Calculated properties

DFT (r2SCAN) predicts that B₆Ta₃V₂ [Cmmm, #65] has a L* (CIELAB colour) of 76, an a* of 3, a yellowness (b*) of 3 and a C* (CIELAB color) of 5.
DFT (r2SCAN) gives TeY₂Zn₂ [R-3m, #166] a L* (CIELAB colour) of 62, an a* of 7, a yellowness (b*) of -3 and a C* (CIELAB color) of 7.
DFT (r2SCAN) gives AsOSSc₃ [P2₁/m, #11] a L* (CIELAB colour) of 57, an a* of 1, a yellowness (b*) of 0.00 and a C* (CIELAB color) of 1.
DFT (r2SCAN) gives Fe₅Ti₄Zr [P4/mmm, #123] a L* (CIELAB colour) of 75, an a* of 1, a yellowness (b*) of 1 and a C* (CIELAB color) of 2.
DFT (r2SCAN) gives Al₃CuNi₄ [P4/mmm, #123] a L* (CIELAB colour) of 77, an a* of 3, a yellowness (b*) of 9 and a C* (CIELAB color) of 9.
DFT (r2SCAN) gives ScSi₂Zn₂ [C2/m, #12] a L* (CIELAB colour) of 77, an a* of 0.00, a yellowness (b*) of 2 and a C* (CIELAB color) of 2.
r2SCAN+rVV10 gives Sn₃Te₄Tl₂ [C2/m, #12] a L* (CIELAB colour) of 82, an a* of 1, a yellowness (b*) of -2 and a C* (CIELAB color) of 3.
DFT (r2SCAN) gives AlGa₃Sr₂ [P-6m2, #187] a L* (CIELAB colour) of 70, an a* of 16, a yellowness (b*) of 4 and a C* (CIELAB color) of 16.
DFT (r2SCAN) predicts that Ag₅Pt₇ [Pmm2, #25] has a L* (CIELAB colour) of 85, an a* of 0.00, a yellowness (b*) of 6 and a C* (CIELAB color) of 6.
r2SCAN+rVV10 predicts that Ag₅Br₄F₂ [C2/m, #12] has a L* (CIELAB colour) of 38, an a* of -3, a yellowness (b*) of -7 and a C* (CIELAB color) of 8.
DFT (r2SCAN) gives BaZn₅ [P6/mmm, #191] a L* (CIELAB colour) of 85, an a* of -1, a yellowness (b*) of -4 and a C* (CIELAB color) of 4.
DFT (r2SCAN) predicts that CuLaNi₂ [R-3m, #166] has a L* (CIELAB colour) of 79, an a* of 2, a yellowness (b*) of 1 and a C* (CIELAB color) of 2.